r²SCAN+rVV10 gives AmSe2At2 (P-1, triclinic) a g(E_F) of 0.52 per eV per atom.

r2SCAN meta-GGA gives Cu2ZnGa (Pmmn, orthorhombic) a g(E_F) of 0.22 per eV per atom.

r2SCAN meta-GGA gives CrMn5Ru2 (C2, monoclinic) a g(E_F) of 0.57 per eV per atom.

r2SCAN meta-GGA predicts that Fe3Al4 (I4/mmm) has a g(E_F) of 0.38 per eV per atom.

r2SCAN meta-GGA predicts that TiPd2Au (P4/mmm, tetragonal) has a g(E_F) of 0.52 per eV per atom.

r2SCAN meta-GGA gives Ti5VPd4 (P4/mmm, tetragonal) a g(E_F) of 0.87 per eV per atom.

r2SCAN meta-GGA predicts that Pd3AuSb (C2/c, monoclinic) has a g(E_F) of 0.46 per eV per atom.

r2SCAN meta-GGA gives Co4Ni (Immm, orthorhombic) a g(E_F) of 0.86 per eV per atom.

r2SCAN meta-GGA predicts that GdPdP (P63/mmc) has a g(E_F) of 0.28 per eV per atom.

r2SCAN meta-GGA predicts that Ni4PdAl5 (P4/mmm) has a g(E_F) of 0.38 per eV per atom.

r²SCAN+rVV10 predicts that LaScAs (P4/nmm, tetragonal) has a g(E_F) of 0.45 per eV per atom.

r2SCAN meta-GGA gives Fe7Al12 (P-1, triclinic) a g(E_F) of 0.38 per eV per atom.

r2SCAN meta-GGA gives Sc3Cu2Ag3 (P-62m, hexagonal) a g(E_F) of 0.54 per eV per atom.

r2SCAN meta-GGA gives SrNi2Zn (R-3m, rhombohedral) a g(E_F) of 0.52 per eV per atom.

r2SCAN meta-GGA gives Co2RhIr (I-4m2, tetragonal) a g(E_F) of 1.14 per eV per atom.

r2SCAN meta-GGA predicts that BaPdAl2 (Cmcm, orthorhombic) has a g(E_F) of 0.50 per eV per atom.

r2SCAN meta-GGA predicts that Ti3Ir4Al (Pmma, orthorhombic) has a g(E_F) of 0.73 per eV per atom.

r2SCAN meta-GGA predicts that NbMnNi14 (P4/mmm, tetragonal) has a g(E_F) of 1.11 per eV per atom.

r2SCAN meta-GGA gives CaRh2Sb2 (C2/m, monoclinic) a g(E_F) of 0.34 per eV per atom.

r2SCAN meta-GGA predicts that HfTaAl6 (P4/mmm, tetragonal) has a g(E_F) of 0.20 per eV per atom.

r2SCAN meta-GGA gives Ca2RhIrSb2 (Ibam, orthorhombic) a g(E_F) of 0.48 per eV per atom.

r2SCAN meta-GGA gives Cu4Au4Ge (I4/mmm) a g(E_F) of 0.28 per eV per atom.

r²SCAN+rVV10 predicts that Sr4GaBi4 (P42/nmc, tetragonal) has a g(E_F) of 0.44 per eV per atom.

r2SCAN meta-GGA predicts that CaCuAgIn (F-43m, cubic) has a g(E_F) of 0.41 per eV per atom.

r2SCAN meta-GGA gives YZrGa4 (Immm) a g(E_F) of 0.31 per eV per atom.

r2SCAN meta-GGA gives Cu8SeS5 (F-43m, cubic) a g(E_F) of 0.26 per eV per atom.

r²SCAN+rVV10 predicts that PbAc3Te2 (Immm, orthorhombic) has a g(E_F) of 0.34 per eV per atom.

r2SCAN meta-GGA predicts that Ag6Al5 (P-1, triclinic) has a g(E_F) of 0.26 per eV per atom.

r2SCAN meta-GGA predicts that La3Zn (P4/mmm, tetragonal) has a g(E_F) of 0.78 per eV per atom.

r2SCAN meta-GGA predicts that Mn4CoGaN2 (P-6m2, hexagonal) has a g(E_F) of 0.44 per eV per atom.

r2SCAN meta-GGA predicts that HfZrV4 (F222) has a g(E_F) of 1.10 per eV per atom.

r2SCAN meta-GGA gives Sc3Hf (Pmm2) a g(E_F) of 1.18 per eV per atom.